Relaxed structures from a DFT study of interstitial Cu at the As core of the perfect 60° dislocation in AlAs (F-43m)

They can include metastable forms and reference structures, such as a clean host or a free molecule. Learned potentials proposed many of the starting structures, and made any amorphous part.

The defect in the dipole's cell (Al288As288Cu, charge +3), relaxed in r2SCAN:
577
Lattice="18.933 -19.7561 -0.9002 22.6942 19.7561 0.4501 0 0 16.0645" pbc="T T T"
As 24.823 -0.432 -0.257
As 23.027 -3.703 -0.007
Al 18.324 -2.865 -0.031
Al 25.338 -2.864 -0.005
As 20.887 -6.988 0.149
Al 23.197 -6.167 0.127
As 16.069 -3.731 0.058
As 20.667 -16.874 0.21
Al 23.03 -16.031 0.205
As 23.202 -13.567 0.235
As 25.622 -10.281 0.228
Al 20.941 -9.451 0.214
As 27.975 -6.919 0.188
Al 16.261 -6.184 0.208
Al 30.312 -5.99 0.246
As 30.359 -3.426 0.154
Al 16.135 -16.062 0.267
As 16.294 -13.609 0.324
Al 25.557 -12.77 0.259
Al 18.59 -12.748 0.262
As 18.638 -10.289 0.261
Al 27.962 -9.435 0.265
Al 14.061 -9.477 0.367
As 13.993 -7.032 0.354
Al 11.628 -3.013 0.351
Al 32.9 -2.763 0.449
As 11.149 -0.629 0.365
As 11.777 -10.293 0.503
Al 9.453 -6.381 0.608
As 40.489 -0.441 0.607
Al 35.968 0.432 0.644
As 7.138 -7.06 0.72
As 9.459 -3.986 0.724
As 33.578 -0.366 0.706
As 36.523 2.851 0.783
Al 5.162 -2.849 0.868
Al 34.486 7.044 0.896
Al 8.207 0.35 1.035
Al 1.225 0.447 1.043
Al 32.188 3.946 0.95
As 32.17 6.349 1.002
As 5.778 -0.436 1.066
As 8.877 2.756 1.124
As 29.926 3.115 1.066
Al 29.842 10.277 1.101
Al 27.582 7.078 1.174
As 27.543 9.503 1.197
Al 11.367 3.509 1.271
As 11.336 6.034 1.252
As 25.328 6.187 1.299
Al 13.673 6.958 1.312
As 13.677 9.468 1.251
As 20.686 9.453 1.331
Al 16.028 10.287 1.315
Al 22.994 10.291 1.298
As 16.092 12.769 1.315
As 23.049 12.75 1.327
Al 25.352 13.604 1.28
As 16.266 2.863 1.444
Al 25.462 3.742 1.36
As 18.419 6.165 1.377
Al 20.732 6.993 1.362
Al 18.452 13.571 1.352
As 18.659 16.034 1.41
As 25.541 16.062 1.36
Al 21.033 16.882 1.412
As 23.217 2.86 1.465
Al 18.581 3.705 1.466
As 14.445 -0.5 1.587
As 21.348 -0.434 1.726
As 28.266 -0.367 1.733
Al 16.695 0.419 1.651
Al 23.62 0.424 1.708
As 19.512 -3.708 1.996
As 26.625 -3.653 2.045
Al 21.798 -2.873 1.965
Al 30.256 0.919 2.006
As 24.405 -6.975 2.148
Al 19.705 -6.166 2.143
Al 14.929 -2.907 2.063
Al 28.97 -2.763 2.095
Al 19.544 -16.032 2.221
Al 22.044 -12.734 2.238
As 22.108 -10.269 2.223
Al 24.435 -9.45 2.22
As 17.421 -7.006 2.213
Al 26.732 -6.133 2.173
As 17.222 -16.911 2.259
As 19.724 -13.574 2.261
Al 15.19 -12.75 2.335
As 15.206 -10.307 2.35
As 29.124 -10.328 2.289
Al 17.49 -9.461 2.268
As 31.482 -6.89 2.281
Al 12.858 -6.267 2.391
Al 33.866 -6.137 2.418
As 12.736 -3.832 2.359
Al 10.628 -9.536 2.534
As 34.033 -3.657 2.464
Al 36.468 -2.869 2.521
As 10.599 -7.123 2.594
As 37.027 -0.445 2.638
Al 39.398 0.417 2.618
Al 6.045 -6.229 2.752
Al 8.438 -3.117 2.769
Al 32.659 0.695 2.752
Al 35.518 3.782 2.807
As 6.132 -3.785 2.856
As 33.228 3.063 2.929
As 35.59 6.211 2.883
As 2.304 -0.412 3.05
Al 4.671 0.448 3.049
Al 31.031 7.104 3.031
As 9 -0.729 3.106
As 5.243 2.87 3.115
Al 7.667 3.616 3.099
Al 28.777 3.904 3.102
As 30.996 9.517 3.089
As 7.789 6.102 3.176
As 28.74 6.314 3.165
Al 10.157 6.907 3.241
Al 12.509 10.338 3.242
Al 26.411 10.309 3.221
As 12.691 2.777 3.311
As 14.894 6.152 3.341
Al 24.177 7.009 3.312
As 17.198 9.455 3.33
As 24.126 9.459 3.298
Al 19.53 10.276 3.34
As 26.439 12.751 3.274
Al 21.924 13.578 3.344
As 26.609 2.905 3.37
Al 15.029 3.682 3.413
As 21.892 6.161 3.374
Al 17.231 6.985 3.373
As 19.595 12.741 3.356
As 22.134 16.038 3.41
Al 24.468 16.911 3.382
Al 13.227 0.359 3.495
As 19.769 2.863 3.497
Al 22.055 3.707 3.461
As 17.88 -0.436 3.708
Al 20.16 0.42 3.704
Al 27.048 0.493 3.694
As 24.82 -0.433 3.754
As 23.023 -3.704 4
Al 18.346 -2.871 3.989
Al 25.335 -2.864 4.008
Al 23.194 -6.167 4.138
As 16.099 -3.743 4.08
As 20.661 -16.872 4.221
Al 23.02 -16.02 4.216
As 23.195 -13.56 4.246
As 25.62 -10.28 4.236
Al 20.939 -9.452 4.226
As 20.884 -6.989 4.158
As 27.974 -6.922 4.202
Al 16.275 -6.198 4.225
As 30.359 -3.428 4.17
Al 16.135 -16.062 4.276
As 16.291 -13.607 4.327
Al 25.55 -12.767 4.264
Al 18.589 -12.75 4.274
As 18.635 -10.29 4.269
Al 27.961 -9.439 4.276
Al 30.312 -5.992 4.261
As 11.178 -0.649 4.262
Al 14.076 -9.525 4.375
As 14.025 -7.095 4.356
Al 11.621 -3.073 4.411
As 11.78 -10.309 4.518
Al 32.901 -2.763 4.465
Al 9.454 -6.392 4.632
As 40.47 -0.441 4.618
As 7.138 -7.063 4.74
As 33.58 -0.366 4.72
Al 35.971 0.431 4.658
As 9.439 -3.988 4.754
As 36.523 2.851 4.795
Al 5.142 -2.884 4.891
Al 34.486 7.031 4.911
Al 1.196 0.454 5.049
Al 32.188 3.94 4.965
As 32.169 6.341 5.017
As 5.665 -0.446 5.115
Al 8.016 0.314 5.064
As 29.926 3.11 5.081
Al 29.842 10.273 5.118
As 8.825 2.748 5.197
Al 27.582 7.076 5.19
As 27.541 9.502 5.214
Al 11.385 3.475 5.279
As 11.327 6.005 5.278
As 25.328 6.186 5.314
Al 13.668 6.94 5.329
As 20.68 9.446 5.348
As 13.671 9.453 5.269
Al 16.022 10.278 5.331
Al 22.988 10.285 5.314
As 23.041 12.744 5.344
As 16.087 12.762 5.331
Al 25.343 13.594 5.298
Al 25.462 3.741 5.376
As 18.41 6.153 5.393
Al 20.725 6.985 5.379
Al 18.447 13.566 5.366
As 18.652 16.031 5.424
As 25.522 16.052 5.383
Al 21.023 16.88 5.423
As 16.249 2.84 5.461
As 23.218 2.859 5.48
Al 18.572 3.692 5.485
As 14.387 -0.52 5.649
As 21.363 -0.438 5.743
As 28.263 -0.37 5.747
Al 16.67 0.395 5.678
Al 23.63 0.425 5.725
Cu 10.33 0.867 5.884
As 19.529 -3.714 6.015
Al 21.812 -2.876 5.983
Al 30.255 0.914 6.018
As 26.622 -3.655 6.058
Al 14.958 -2.928 6.08
Al 28.968 -2.764 6.109
Al 19.542 -16.032 6.238
As 22.104 -10.268 6.238
Al 24.432 -9.451 6.232
As 17.433 -7.018 6.229
As 24.402 -6.975 6.161
Al 19.715 -6.172 6.16
Al 26.73 -6.134 6.186
As 17.219 -16.906 6.275
As 19.72 -13.573 6.277
Al 22.041 -12.733 6.256
As 29.122 -10.325 6.302
Al 17.497 -9.473 6.284
As 31.482 -6.89 6.296
As 12.797 -3.945 6.326
Al 15.196 -12.77 6.351
As 15.218 -10.335 6.365
Al 12.882 -6.37 6.382
Al 33.866 -6.137 6.433
Al 10.627 -9.561 6.549
As 34.034 -3.657 6.48
Al 36.469 -2.869 6.538
As 10.599 -7.149 6.611
Al 39.398 0.42 6.639
As 37.027 -0.444 6.656
Al 6.049 -6.228 6.77
Al 8.455 -3.119 6.807
Al 32.658 0.691 6.768
Al 35.519 3.775 6.823
As 6.142 -3.777 6.883
As 33.227 3.059 6.946
As 35.592 6.203 6.899
Al 31.029 7.093 7.046
As 2.245 -0.407 7.061
Al 4.579 0.484 7.091
As 5.214 2.89 7.132
Al 28.777 3.898 7.117
As 30.993 9.504 7.104
Al 7.629 3.66 7.2
As 7.774 6.134 7.183
As 28.737 6.308 7.18
Al 26.411 10.309 7.237
As 9.055 -0.723 7.313
Al 10.148 6.913 7.259
Al 24.177 7.008 7.327
As 17.188 9.439 7.346
As 24.126 9.459 7.314
Al 12.509 10.338 7.257
As 26.44 12.753 7.291
As 12.614 2.699 7.38
As 26.608 2.902 7.385
Al 15.011 3.641 7.436
As 14.873 6.117 7.361
As 21.892 6.16 7.389
Al 17.218 6.964 7.39
Al 19.522 10.266 7.356
As 19.586 12.733 7.372
Al 21.913 13.573 7.36
As 22.113 16.034 7.424
Al 24.438 16.911 7.396
As 19.771 2.86 7.513
Al 22.056 3.706 7.476
As 17.895 -0.443 7.717
Al 13.296 0.327 7.658
Al 20.173 0.418 7.715
Al 27.05 0.491 7.711
As 24.823 -0.435 7.772
As 23.027 -3.706 8.022
Al 18.366 -2.877 8.006
Al 25.338 -2.866 8.026
As 16.123 -3.758 8.092
As 20.653 -16.87 8.244
Al 23.009 -16.017 8.247
Al 20.939 -9.454 8.245
As 20.886 -6.99 8.179
As 27.973 -6.918 8.216
Al 16.286 -6.216 8.24
Al 23.196 -6.17 8.156
As 30.358 -3.427 8.185
Al 16.135 -16.062 8.298
As 23.193 -13.556 8.266
Al 18.589 -12.751 8.294
Al 25.545 -12.753 8.285
As 18.635 -10.291 8.291
As 25.616 -10.269 8.252
Al 27.96 -9.433 8.29
Al 30.311 -5.99 8.276
As 16.291 -13.607 8.354
Al 14.087 -9.559 8.39
As 14.045 -7.137 8.367
Al 11.689 -3.374 8.387
As 11.309 -0.952 8.425
As 11.782 -10.319 8.536
Al 32.901 -2.763 8.481
Al 9.442 -6.439 8.65
As 40.468 -0.439 8.644
As 33.579 -0.366 8.737
Al 35.971 0.431 8.676
As 7.124 -7.087 8.755
As 9.426 -4.038 8.783
As 36.523 2.85 8.813
Al 5.114 -2.855 8.893
Al 34.487 7.022 8.928
Al 32.188 3.937 8.982
As 32.168 6.337 9.034
As 5.634 -0.415 9.079
Al 7.969 0.445 9.149
Al 1.195 0.454 9.089
As 29.925 3.109 9.098
Al 29.835 10.253 9.133
As 8.815 2.787 9.201
Al 27.579 7.068 9.206
As 27.534 9.492 9.229
Al 11.321 3.506 9.344
As 11.321 6.026 9.292
As 25.324 6.182 9.33
Al 13.666 6.945 9.349
As 13.672 9.457 9.284
Al 16.023 10.279 9.347
Al 22.987 10.285 9.329
As 16.088 12.763 9.347
Al 25.338 13.598 9.311
Al 25.461 3.738 9.391
As 18.412 6.156 9.41
Al 20.727 6.986 9.394
As 20.679 9.447 9.363
As 23.038 12.745 9.358
Al 18.448 13.567 9.384
As 18.652 16.032 9.443
As 25.504 16.059 9.389
Al 21.023 16.882 9.447
As 16.25 2.843 9.486
As 23.217 2.857 9.496
Al 18.575 3.697 9.498
As 14.482 -0.523 9.708
Al 16.742 0.409 9.703
Al 23.629 0.422 9.741
As 21.361 -0.439 9.762
As 28.265 -0.37 9.764
As 19.529 -3.715 10.041
Al 21.813 -2.877 10.004
Al 30.256 0.914 10.035
As 26.624 -3.654 10.076
Al 14.995 -2.955 10.095
Al 28.969 -2.764 10.126
As 24.403 -6.972 10.181
Al 19.715 -6.173 10.182
Al 26.732 -6.133 10.203
As 17.217 -16.906 10.297
Al 19.54 -16.031 10.262
As 19.721 -13.572 10.297
Al 22.042 -12.732 10.278
As 22.105 -10.267 10.258
As 29.122 -10.311 10.317
Al 17.495 -9.472 10.306
Al 24.433 -9.447 10.253
As 17.431 -7.016 10.256
As 31.483 -6.885 10.311
As 12.879 -4.053 10.347
Al 15.194 -12.762 10.378
As 15.213 -10.323 10.406
Al 12.917 -6.455 10.415
Al 33.867 -6.135 10.45
As 34.034 -3.655 10.497
Al 10.625 -9.57 10.568
As 10.609 -7.16 10.627
Al 36.469 -2.868 10.557
As 37.026 -0.443 10.676
Al 39.395 0.42 10.663
Al 6.027 -6.247 10.78
Al 8.354 -3.131 10.795
Al 32.659 0.691 10.786
Al 35.519 3.776 10.842
As 6.069 -3.804 10.876
As 35.592 6.204 10.92
As 11.169 -0.906 10.962
As 33.227 3.06 10.964
As 8.781 -0.702 11.12
As 2.284 -0.407 11.09
Al 4.639 0.47 11.125
Al 28.776 3.898 11.134
Al 31.028 7.091 11.064
As 30.991 9.501 11.122
As 5.225 2.89 11.15
Al 7.636 3.679 11.199
As 7.774 6.152 11.204
As 28.736 6.307 11.197
Al 10.147 6.932 11.278
Al 24.176 7.006 11.344
As 24.121 9.455 11.33
Al 12.51 10.344 11.273
Al 26.404 10.302 11.253
As 26.423 12.742 11.304
As 12.655 2.801 11.394
As 26.608 2.902 11.402
As 14.889 6.15 11.376
As 21.891 6.16 11.405
Al 17.229 6.982 11.408
As 17.196 9.454 11.363
Al 19.529 10.275 11.373
As 19.593 12.74 11.388
Al 21.92 13.578 11.378
As 22.126 16.039 11.444
Al 24.455 16.915 11.422
As 19.771 2.862 11.528
Al 15.024 3.681 11.465
Al 22.057 3.707 11.491
Al 13.218 0.412 11.586
Al 20.179 0.422 11.74
Al 27.05 0.491 11.728
As 17.904 -0.438 11.753
As 24.824 -0.435 11.789
As 23.027 -3.706 12.042
Al 18.362 -2.874 12.032
Al 25.338 -2.866 12.044
As 16.116 -3.75 12.135
As 20.886 -6.99 12.2
As 27.974 -6.914 12.234
Al 23.197 -6.17 12.176
As 30.359 -3.425 12.202
Al 11.614 -3.169 12.198
As 20.659 -16.871 12.261
Al 16.134 -16.06 12.319
Al 23.019 -16.022 12.265
As 23.198 -13.559 12.285
Al 25.549 -12.75 12.308
Al 18.589 -12.749 12.313
As 18.636 -10.29 12.312
As 25.618 -10.267 12.273
Al 20.94 -9.453 12.265
Al 27.961 -9.428 12.309
Al 16.281 -6.207 12.266
Al 30.313 -5.988 12.293
As 16.291 -13.604 12.376
Al 14.081 -9.534 12.438
As 14.035 -7.107 12.449
Al 32.901 -2.762 12.498
As 11.783 -10.314 12.557
Al 9.461 -6.377 12.647
As 9.425 -3.96 12.748
As 40.479 -0.439 12.66
Al 35.97 0.432 12.695
As 7.143 -7.054 12.763
As 33.578 -0.365 12.756
As 36.522 2.852 12.833
Al 5.151 -2.847 12.926
Al 34.487 7.027 12.948
Al 32.188 3.939 12.999
As 5.767 -0.42 13.105
Al 1.21 0.452 13.106
As 29.925 3.111 13.115
As 32.169 6.34 13.052
Al 29.845 10.279 13.148
Al 8.166 0.438 13.183
As 8.858 2.815 13.195
Al 27.584 7.079 13.223
As 27.544 9.505 13.245
As 11.33 6.056 13.307
As 25.33 6.188 13.346
As 13.677 9.471 13.3
Al 22.991 10.29 13.347
Al 25.347 13.604 13.331
Al 11.36 3.544 13.369
Al 25.464 3.743 13.408
As 18.417 6.162 13.426
Al 13.675 6.963 13.367
Al 20.73 6.991 13.411
As 20.684 9.451 13.38
Al 16.028 10.288 13.364
As 23.045 12.75 13.376
As 16.092 12.77 13.363
Al 18.452 13.571 13.4
As 25.531 16.065 13.413
As 16.26 2.863 13.499
As 23.22 2.861 13.511
Al 18.581 3.701 13.516
As 18.657 16.035 13.46
Al 21.03 16.883 13.464
As 14.37 -0.495 13.632
Al 16.654 0.417 13.687
As 21.368 -0.436 13.781
As 28.264 -0.369 13.782
Al 23.633 0.426 13.76
Al 21.81 -2.875 14.022
As 19.526 -3.711 14.063
As 26.624 -3.654 14.094
Al 14.909 -2.914 14.089
Al 28.969 -2.763 14.144
Al 30.254 0.916 14.055
As 24.405 -6.975 14.2
Al 19.713 -6.169 14.2
Al 26.732 -6.133 14.222
As 17.221 -16.908 14.313
Al 19.545 -16.032 14.277
As 19.724 -13.573 14.314
Al 22.046 -12.735 14.293
As 22.108 -10.269 14.275
As 29.124 -10.307 14.336
Al 17.494 -9.465 14.325
Al 24.436 -9.451 14.274
As 17.43 -7.01 14.277
As 31.485 -6.882 14.328
As 12.693 -3.789 14.321
Al 15.193 -12.757 14.399
As 15.214 -10.318 14.434
Al 12.847 -6.242 14.417
Al 33.869 -6.132 14.466
As 34.036 -3.654 14.514
Al 10.628 -9.533 14.577
As 10.598 -7.117 14.634
Al 36.472 -2.867 14.572
As 37.03 -0.443 14.692
Al 39.401 0.419 14.676
Al 6.051 -6.221 14.798
Al 8.449 -3.09 14.828
Al 32.657 0.694 14.803
As 6.145 -3.778 14.899
Al 35.518 3.779 14.859
As 35.591 6.208 14.938
As 33.227 3.062 14.981
As 9.08 -0.725 15.1
As 2.316 -0.409 15.095
Al 4.688 0.45 15.127
Al 31.031 7.105 15.079
As 30.997 9.519 15.136
As 5.244 2.878 15.161
Al 7.66 3.663 15.205
Al 28.778 3.905 15.151
As 7.785 6.141 15.22
As 28.74 6.315 15.213
Al 10.153 6.936 15.297
As 24.129 9.462 15.346
Al 12.512 10.349 15.291
Al 26.413 10.312 15.269
As 26.444 12.755 15.32
As 12.681 2.771 15.379
As 26.609 2.906 15.419
As 14.894 6.154 15.391
As 21.895 6.163 15.421
Al 17.231 6.987 15.423
Al 24.179 7.011 15.36
As 17.199 9.458 15.379
Al 19.531 10.278 15.389
As 19.596 12.742 15.405
Al 21.924 13.58 15.394
Al 24.465 16.916 15.436
As 19.774 2.866 15.544
Al 15.016 3.681 15.471
Al 22.059 3.709 15.508
As 22.133 16.04 15.46
Al 13.168 0.327 15.581
As 17.872 -0.429 15.735
Al 20.156 0.421 15.741
Al 27.05 0.495 15.746
